Calculated properties

## Mo$_{3}$Si [Pm$\bar{3}$n], vanadium impurity atoms dissolved, element-rich limits at μ$_{i}$ = μ$_{i}$(pure element) or where a vacancy formation energy reaches zero, other compounds neglected
PBEsol on r2SCAN geometries results
remark: not checked against measurements
activation energy for interstitial diffusion at equilibrium under Mo-rich conditions, referenced to the most stable site: 7.42 eV
activation energy for interstitial diffusion at equilibrium under Si-rich conditions, referenced to the most stable site: 7.91 eV

## 4H-SiC [P63mc], C on Si's site next to S on C's site, 4H polytype, charge +1, spin 1/2, on the hexagonal site of C and the quasi-cubic site of Si, about Cs symmetry, nucleus: C with 4 Si at 1.88 to 1.90 Å, 4.38 Å from the atom with the most spin
DD-PBE0 on HSE06 geometries results
A$_{iso}$(¹³C): 17.3 MHz
dipolar part of the ¹³C hyperfine interaction, (A∥ − A$_{iso}$)/2: 1.51 MHz
net spin within the atom's Voronoi cell: 0.015 electrons